Compound & Space group & Theory & Result & experiment \\
\hline
LaCuO$_2$ & P6$_3$/mmc & PBEsol & crystal density 5.51 g cm⁻³; energy relative to competing phases 33 meV per atom & - \\
SrCu$_2$GeSe$_4$ & P3$_1$21 & r2SCAN+rVV10 & crystal density 5.29 g cm⁻³; energy relative to competing phases 23 meV per atom; E$_{coh}$ 3.93 eV/atom & SrCu2GeSe4 (orthorhombic, Ama2): density = 5.279 g/cm³ (single crystal, from X-ray cell) \\
ZrIn$_2$SiTe & P4/nmm & r2SCAN+rVV10 & crystal density 6.81 g cm⁻³; E$_{coh}$ 4.24 eV/atom; electronic density of states at the Fermi level N(E$_F$) 0.278 per eV per atom & - \\
Pb$_{21}$V$_7$O$_{27}$(PO$_4$)$_7$Te & R3 & r2SCAN+rVV10 & crystal density 7.38 g cm⁻³; energy relative to competing phases 38 meV per atom; E$_{coh}$ 5.15 eV/atom & - \\
K$_{16}$N$_{16}$O$_{16}$ClF$_{31}$ & P1 & r2SCANh & crystal density 2.25 g cm⁻³; energy relative to competing phases 26 meV per atom & - \\
Y$_2$NiSi$_3$ & Fmmm & r2SCAN & crystal density 4.81 g cm⁻³; energy relative to competing phases -24 meV per atom; E$_{coh}$ 5.39 eV/atom; electronic density of states at the Fermi level N(E$_F$) 0.43 per eV per atom & - \\
Mg3GeTe & P4/nmm & r2SCAN+rVV10 & crystal density 3.54 g cm⁻³; E$_{coh}$ 2.97 eV/atom & - \\
Na$_2$Yb$_2$Th$_5$ & P$\bar{3}$m1 & r2SCAN+rVV10 & crystal density 8.73 g cm⁻³; energy relative to competing phases 63 meV per atom; E$_{coh}$ 4.22 eV/atom; electronic density of states at the Fermi level N(E$_F$) 1.17 per eV per atom & - \\